According to r2SCAN+rVV10, SbMe3 adsorbed on α-cristobalite SiO2(101) with 4.9 single silanols per nm² (not dissociated, surface concentration 0.61E14 cm-2) has a surface deformation energy of 0.12 eV, an energy cost of distorting the adsorbate from its free geometry to its adsorbed geometry of 0.01 eV, an interaction energy (E_int) of the distorted fragments, adsorbate and surface of -0.62 eV and a dispersion component of the adsorption energy from the nonlocal correlation functional of -0.23 eV.